Simulation summary

BeSe3Te2Zn4 (Imm2, no. 44), under uniaxial strain of -1.5% in the [010] direction by r2SCAN meta-GGA → energy relative to the unstrained cell 1.437 meV/atom, uniaxial stress, positive in tension -1.300 GPa
3R-tungsten(IV) selenide, +1% (0001) biaxial strain, out-of-plane dimension fixed by PET-OMAD-S+D3(BJ) (machine-learned potential) → energy relative to the unstrained cell 3.079 meV/atom, mean in-plane stress, positive in tension 2.599 GPa
GeP4SnZn2 (I-4, no. 82), sheared by +3.6% between the [100] and [001] axes by DFT (PBEsol) → energy relative to the unstrained cell 4.984 meV/atom, shear stress 2.115 GPa
AgGaHg2Te4 (I-42m, no. 121), (001) in-plane biaxial strain of -2.4% by PBEsol+D3 → energy relative to the unstrained cell 5.135 meV/atom, mean in-plane stress, positive in tension -1.091 GPa
ZnIn2Se4 (P-42m), -2% biaxial strain in the (001) plane by r2SCAN+D4 → energy relative to the unstrained cell 3.836 meV/atom, mean in-plane stress, positive in tension -1.174 GPa
In2Al2PAs3 (P-4m2), +2% biaxial strain in the (110) plane by PBEsol+D4 → energy relative to the unstrained cell 5.470 meV/atom, mean in-plane stress, positive in tension 1.767 GPa
Co2Mg6Ni3Rh (Immm, no. 71), +2% (001) biaxial strain, out-of-plane dimension fixed by PET-MAD-S 1.6 (machine-learned potential) → energy relative to the unstrained cell 7.856 meV/atom, mean in-plane stress, positive in tension 4.370 GPa
LiF (Fm-3m), +0.8% biaxial strain in the (110) plane by r2SCAN meta-GGA → energy relative to the unstrained cell 0.287 meV/atom, mean in-plane stress, positive in tension 1.647 GPa
Ge8PbSi3 (P3m1, no. 156), sheared by +2.25% between the [1-100] and [11-20] axes by GFN1-xTB (tight binding) → energy relative to the unstrained cell 0.890 meV/atom, shear stress 0.594 GPa
CdLiPTe4 (I-4, no. 82), under uniaxial strain of -2.4% in the [110] direction by r2SCAN meta-GGA → energy relative to the unstrained cell 0.993 meV/atom, uniaxial stress, positive in tension -0.385 GPa
Br4KPdRb (Pmmm, no. 47), sheared by +1.12% between the [001] and [100] axes by rSCAN → energy relative to the unstrained cell 0.094 meV/atom, shear stress 0.075 GPa
SSe2TeZn4 (I-42m, no. 121), under uniaxial strain of -1% in the [001] direction by r2SCAN+rVV10+SOC → energy relative to the unstrained cell 0.351 meV/atom, uniaxial stress, positive in tension -0.485 GPa
GeSi3 (P2/m, no. 10), (010) in-plane biaxial strain of -0.5% by optB88-vdW → energy relative to the unstrained cell 0.645 meV/atom, mean in-plane stress, positive in tension -0.979 GPa
Ga3AlAs2Sb2 (R3m), +2% uniaxial strain along [1-100] by Hartree-Fock → energy relative to the unstrained cell 4.059 meV/atom, uniaxial stress, positive in tension 2.439 GPa
PPdY (P63/mmc, no. 194), (0001) in-plane biaxial strain of +1% by HISS → energy relative to the unstrained cell 3.809 meV/atom, mean in-plane stress, positive in tension 3.187 GPa
Ag2CdGeSeTe3 (Cm, no. 8), under uniaxial strain of +2% in the [100] direction by SG4 → energy relative to the unstrained cell 1.283 meV/atom, uniaxial stress, positive in tension 0.706 GPa
10H-carborundum (P3m1, no. 156), under uniaxial strain of -1% in the [0001] direction by GFN1-xTB (tight binding) → energy relative to the unstrained cell 1.520 meV/atom, uniaxial stress, positive in tension -4.317 GPa
body-centered cubic columbium, under uniaxial strain of -0.75% in the [001] direction by MEAM (force field) → energy relative to the unstrained cell 0.460 meV/atom, uniaxial stress, positive in tension -1.087 GPa
IrN2 (P21/c), +1.5% uniaxial strain along [100] by PET-OMat-S (machine-learned potential) → energy relative to the unstrained cell 4.155 meV/atom, uniaxial stress, positive in tension 9.298 GPa
Sr2CaO3 (P-3m1), -0.5% biaxial strain in the (0001) plane by rSCAN → energy relative to the unstrained cell 0.570 meV/atom, mean in-plane stress, positive in tension -1.024 GPa
CsNaOsO4 (I-4), -1% biaxial strain in the (100) plane by DFT (PBEsol) → energy relative to the unstrained cell 0.442 meV/atom, mean in-plane stress, positive in tension -0.313 GPa
CdS4Se2Zn5 (P3m1, no. 156), sheared by +4.5% between the [0001] and [11-20] axes by Stillinger-Weber (force field) → energy relative to the unstrained cell 4.182 meV/atom, shear stress 1.388 GPa
CaO6Sb2Sn (R3, no. 146), sheared by +0.75% between the [1-100] and [0001] axes by r2SCAN meta-GGA (remark: doubtful) → energy relative to the unstrained cell 0.060 meV/atom, shear stress 0.154 GPa
alpha-Zn2V2O7 (C2/c), +2.25% shear strain between [010] and [100] by DFT (PBEsol) → energy relative to the unstrained cell 0.496 meV/atom, shear stress 0.532 GPa
cubic BAs (F-43m), +2% uniaxial strain along [001], other dimensions held by WC → energy relative to the unstrained cell 4.292 meV/atom, uniaxial stress, positive in tension 5.432 GPa
β-beryllium monoxide, (100) in-plane biaxial strain of +1.2% by DFT (PBEsol) → energy relative to the unstrained cell 2.467 meV/atom, mean in-plane stress, positive in tension 4.876 GPa
C2Ge7Sn (I-4m2, no. 119), +2% (100) biaxial strain, out-of-plane dimension fixed by DFT-LDA → energy relative to the unstrained cell 9.469 meV/atom, mean in-plane stress, positive in tension 4.028 GPa
Se5Zr (Cmcm, no. 63), under uniaxial strain of -0.8% in the [001] direction by r2SCAN+D3(BJ) → energy relative to the unstrained cell 0.379 meV/atom, uniaxial stress, positive in tension -0.591 GPa
Al3AsNP (Imm2, no. 44), (001) in-plane biaxial strain of -2% by vdW-DF3-opt2 → energy relative to the unstrained cell 6.653 meV/atom, mean in-plane stress, positive in tension -3.098 GPa
Pt3SSe2Te3 (P3m1, no. 156), under uniaxial strain of +2% in the [1-100] direction by r2SCAN+D3(BJ) → energy relative to the unstrained cell 3.199 meV/atom, uniaxial stress, positive in tension 2.269 GPa
Ag3PS4 (silver orthothiophosphate) (Pmn21, no. 31), (100) in-plane biaxial strain of +1% by DFT (PBEsol) → energy relative to the unstrained cell 1.138 meV/atom, mean in-plane stress, positive in tension 0.887 GPa
orthorhombic lanthanum gallium oxide (Pnma, no. 62), sheared by +4.5% between the [001] and [010] axes by PET-MAD-S 1.6 (machine-learned potential) → energy relative to the unstrained cell 7.181 meV/atom, shear stress 4.324 GPa